GaAuZr (F4̄3m, #216) by evGW@r²SCAN → calculated smallest direct gap 1.132 eV
methane (CH₄) (I4̄3m, #217), at 1 GPa by HSE06+D3 → calculated smallest direct gap 9.700 eV